Calculated properties

Calculations on Cl_O-S_O in beta-Ga2O3 in C2/m, monoclinic with PBE0 (remark: Cl_O–S_O(+5) may not be converged) yield an ε(5+/3+) − E_v of 1.35 eV.
Calculations on the point defect O_i in NdB3O6 in C2/c, monoclinic with DD-RSH-CAM (remark: further charges may be stable; 4f levels left out) yield an ε(0/2-) − E_v of 3.59 eV and an E_c − ε(0/2-) of 5.99 eV.
With r2SCAN with HSE06 band edges, we obtain for the point defect V_K in K2Ca6Si4O15 in P2/c, monoclinic (remark: further charges may be stable) an acceptor ionization energy (0/-) of 1.51 eV and an E_c − ε(0/-) of 5.14 eV.
With r2SCAN with HSE06 band edges, we obtain for the point defect V_Mg in CaMgB14 in Imma, orthorhombic an ε(2+/+) − E_v of 0.24 eV, an E_c − ε(2+/+) of 1.54 eV, an ε(+/0) − E_v of 0.73 eV, a donor ionization energy (+/0) of 1.04 eV, an acceptor ionization energy (0/-) of 0.81 eV and an E_c − ε(0/-) of 0.96 eV.
Calculations on the point defect N_O in Ag3NSeO3 in R3c, rhombohedral with DD-RSH-CAM yield an acceptor ionization energy (0/-) of 1.46 eV and an E_c − ε(0/-) of 1.12 eV.
Calculations on the point defect Sn_Cd in Cd2SnSiAs4 in I-4, tetragonal (2a position with (x, y, z) = (0, 0, 0)) with r2SCAN+rVV10 with HSE06 band edges yield an ε(2+/+) − E_v of 0.90 eV, an E_c − ε(2+/+) of 0.02 eV, an ε(+/0) − E_v of 0.91 eV and a donor ionization energy (+/0) of 0.00 eV.
With HSE06 hybrid DFT, we obtain for the point defect H_i in SrAl2Sb2O7 in R32, rhombohedral (remark: further charges may be stable) an ε(+/-) − E_v of 3.27 eV and an E_c − ε(+/-) of 1.11 eV.
With HSE06 hybrid DFT, we obtain for La_Hf-Y_Hf in monoclinic HfO2 in P21/c, monoclinic (remark: the host may rearrange around La_Hf–Y_Hf(+1); a lower state of La_Hf–Y_Hf(+1) may be missing; the host may rearrange around La_Hf–Y_Hf(0)) an ε(+/0) − E_v of 0.59 eV and a donor ionization energy (+/0) of 5.10 eV.
Calculations on Hf_Y-Zr_Y in cubic Y2O3 with HSE06 hybrid DFT (remark: at or just beyond a band edge in HSE06) yield an ε(-/2-) − E_v of 5.69 eV and an E_c − ε(-/2-) of -0.03 eV.
With HSE06 hybrid DFT, we obtain for the point defect V_O in ordered Ge0.75Si0.25O2 in P3221, trigonal (crystallographic site 6c, frac. coords. [0.19, 0.55, 0.92]) (remark: further charges may be stable) an ε(2+/0) − E_v of 2.19 eV, an E_c − ε(2+/0) of 3.75 eV, an acceptor ionization energy (0/-) of 5.61 eV and an E_c − ε(0/-) of 0.33 eV.
With r2SCAN+rVV10 with HSE06 band edges, we obtain for the point defect N_Se in Ba3InSe4Br in I4/mcm, tetragonal an acceptor ionization energy (0/-) of 1.23 eV and an E_c − ε(0/-) of 1.92 eV.
With r2SCAN+rVV10 with HSE06 band edges, we obtain for the point defect Te_i in Te-I an ε(2+/0) − E_v of 0.13 eV and an E_c − ε(2+/0) of 0.48 eV.
With HSE06 hybrid DFT, we obtain for the point defect In_W in AgInW2O8 in P2/c, monoclinic (remark: further charges may be stable) an ε(-/2-) − E_v of 1.02 eV, an E_c − ε(-/2-) of 2.50 eV, an ε(2-/3-) − E_v of 2.66 eV and an E_c − ε(2-/3-) of 0.86 eV.
Calculations on interstitial S in CdZnS2 in Pna21 with r2SCAN with HSE06 band edges yield an ε(2+/+) − E_v of 0.27 eV, an E_c − ε(2+/+) of 2.42 eV, an ε(+/0) − E_v of 0.68 eV, a donor ionization energy (+/0) of 2.00 eV, an ε(0/2-) − E_v of 2.64 eV and an E_c − ε(0/2-) of 0.05 eV.
Calculations on Ca on Dy's site in Na3DyCl6 in P21/c with r2SCAN+rVV10 with HSE06 band edges (remark: further charges may be stable; 4f levels left out) yield an acceptor ionization energy (0/-) of 1.89 eV and an E_c − ε(0/-) of 4.88 eV.
With HSE06 hybrid DFT, we obtain for the point defect Al_Mg in ordered Mg0.5Zn0.5O in R-3m, rhombohedral an ε(+/0) − E_v of 4.45 eV and a donor ionization energy (+/0) of 0.02 eV.
Calculations on interstitial Ru in Ru3Al2Si3 in P-1 with HSE06 hybrid DFT (remark: further charges may be stable) yield an ε(+/0) − E_v of 0.04 eV, a donor ionization energy (+/0) of 0.56 eV, an acceptor ionization energy (0/-) of 0.25 eV and an E_c − ε(0/-) of 0.35 eV.
With HSE06 hybrid DFT, we obtain for Ag on Ga's site in Ag2GaAlTe4 in I-4 an ε(-/2-) − E_v of 0.71 eV and an E_c − ε(-/2-) of 0.93 eV.
Calculations on the point defect V_Sb in half-Heusler ZrRhSb with HSE06 hybrid DFT yield an ε(+/0) − E_v of 0.70 eV, a donor ionization energy (+/0) of 0.84 eV, an acceptor ionization energy (0/-) of 0.82 eV, an E_c − ε(0/-) of 0.71 eV, an ε(-/2-) − E_v of 0.98 eV and an E_c − ε(-/2-) of 0.56 eV.
Calculations on the point defect Na_i in NaZnPO4 in P21/c, monoclinic with r2SCAN with HSE06 band edges (remark: further charges may be stable) yield an ε(+/0) − E_v of 5.09 eV and a donor ionization energy (+/0) of 0.78 eV.
With HSE06 hybrid DFT, we obtain for the point defect Be_i in MgBeSe2 in I-42d, tetragonal an ε(2+/0) − E_v of 2.51 eV and an E_c − ε(2+/0) of 1.14 eV.
With HSE06 hybrid DFT, we obtain for the point defect In_Cd in BeCdSi2P4 in I-4, tetragonal an ε(+/0) − E_v of 2.02 eV and a donor ionization energy (+/0) of 0.04 eV.
With r2SCAN with HSE06 band edges, we obtain for the point defect Y_Ca in Ca4P6O19 in P-1, triclinic (on the 2i (0.1, 0.65, 0.33) site) an ε(+/-) − E_v of 4.39 eV and an E_c − ε(+/-) of 3.05 eV.
With DD-RSH-CAM, we obtain for F on Se's site in Te2Se in P63mc an ε(+/0) − E_v of 0.70 eV and a donor ionization energy (+/0) of 0.00 eV.
Calculations on C on O's site in BeO in P42/mnm with r2SCAN with HSE06 band edges yield an ε(+/0) − E_v of 2.79 eV, a donor ionization energy (+/0) of 6.35 eV, an acceptor ionization energy (0/-) of 4.37 eV, an E_c − ε(0/-) of 4.77 eV, an ε(-/2-) − E_v of 5.04 eV and an E_c − ε(-/2-) of 4.10 eV.
Calculations on the point defect O_i in BaZnP2O7 in P-1, triclinic with HSE06 hybrid DFT (remark: further charges may be stable) yield an ε(+/0) − E_v of 1.24 eV, a donor ionization energy (+/0) of 5.26 eV, an ε(0/2-) − E_v of 2.96 eV and an E_c − ε(0/2-) of 3.55 eV.
Calculations on Se vacancy in As2Te2Se in R-3m with r2SCAN+rVV10 with HSE06 band edges (remark: further charges may be stable) yield an ε(2+/0) − E_v of 0.55 eV and an E_c − ε(2+/0) of 0.27 eV.
Calculations on the point defect N_O in Ba7Zr(BO3)6 in R-3, rhombohedral (18f (0.04, 0.15, 0.38)) with r2SCAN with HSE06 band edges yield an ε(+/0) − E_v of 0.73 eV, a donor ionization energy (+/0) of 5.01 eV, an acceptor ionization energy (0/-) of 2.13 eV and an E_c − ε(0/-) of 3.62 eV.
With r2SCAN with HSE06 band edges, we obtain for Mo vacancy in Mg2Mo3O8 in P63mc an ε(2+/+) − E_v of 0.71 eV, an E_c − ε(2+/+) of 2.27 eV, an ε(+/0) − E_v of 1.14 eV, a donor ionization energy (+/0) of 1.84 eV, an acceptor ionization energy (0/-) of 1.72 eV and an E_c − ε(0/-) of 1.26 eV.
Calculations on the point defect La_i in tetragonal LaVO4 in I41/amd, tetragonal with HSE06 hybrid DFT yield an ε(3+/2+) − E_v of 2.72 eV and an E_c − ε(3+/2+) of 1.87 eV.
Calculations on Sb on Te's site in ZnMoTeO6 in P21212 with r2SCAN+rVV10 with HSE06 band edges yield an ε(+/-) − E_v of 1.98 eV and an E_c − ε(+/-) of 2.15 eV.
With r2SCAN+rVV10 with HSE06 band edges, we obtain for the point defect H_i in TaI2Cl3 in P-1, triclinic an ε(+/0) − E_v of 1.46 eV and a donor ionization energy (+/0) of 0.98 eV.